Calculated properties

Pt3TaCa2Ge4 (C222), antimony-for-germanium substitution (Sb(Ge)) (site 3 of 3), on 1 of 12 sublattice sites by r2SCAN+SOC → electronic DOS in a window of about ±0.4 eV centered on the Fermi energy 0.399 states/eV per atom
Si5C3 (P3m1), neutral lithium in an interstitial position (Li(i)), 32-atom supercell by LDA → electronic DOS in a window of about ±0.4 eV centered on the Fermi energy 0.150 states/eV per atom
MnZr5Sb3 (P63/mcm), niobium-for-zirconium substitution (Nb(Zr)) (8-fold site), on 1 of 20 sublattice sites by HSE06 → electronic DOS in a window of about ±0.4 eV centered on the Fermi energy 0.494 states/eV per atom, spin polarization P close to the Fermi level -4.35 %, net spin magnetic moment per cell 14.3 μ_B, largest atomic spin magnetic moment 4.242 μ_B
AlPtCa (P4/nmm), sodium-for-calcium substitution (Na(Ca)), on 1 of 8 sublattice sites by HSE06 → electronic DOS in a window of about ±0.4 eV centered on the Fermi energy 0.351 states/eV per atom
CuMgBaSe3 (Cmcm) by r2SCAN → electronic DOS in a window of about ±0.4 eV centered on the Fermi energy 0.641 states/eV per atom
Ir2La2O7 (Fd-3m), phosphorus-for-oxygen substitution (P(O)) (next to 4 La), on 1 of 28 sublattice sites by r2SCAN → electronic DOS in a window of about ±0.4 eV centered on the Fermi energy 0.365 states/eV per atom
CuSn2Sb3 (Cc), Ga substituting for Sn (site 2 of 2), 1 in 12 by PBEsol → electronic DOS in a window of about ±0.4 eV centered on the Fermi energy 0.191 states/eV per atom
Ga4N2PAs (Pm), neutral P vacancy, 32-atom cell by HISS → electronic DOS in a window of about ±0.4 eV centered on the Fermi energy 0.101 states/eV per atom
CuAl2-type NiTa2, lithium-for-nickel substitution (Li(Ni)), dopant: Li, 12.5% by HSE12s → electronic DOS in a window of about ±0.4 eV centered on the Fermi energy 0.745 states/eV per atom
Sn2NiAuPd (P3m1) by PBEsol → electronic DOS in a window of about ±0.4 eV centered on the Fermi energy 0.378 states/eV per atom
ZnPdLa2As2O2 (P-4m2), sulfur-for-arsenic substitution (S(As)), on 1 of 8 sublattice sites by r2SCAN+rVV10+SOC → electronic DOS in a window of about ±0.4 eV centered on the Fermi energy 0.297 states/eV per atom
Co3Rh3MoTa (P-6m2), neutral molybdenum-on-cobalt antisite (Mo(Co)), 24-atom supercell by LDA → electronic DOS in a window of about ±0.4 eV centered on the Fermi energy 1.007 states/eV per atom, net spin magnetic moment per cell 0.065 μ_B, largest atomic spin magnetic moment 0.013 μ_B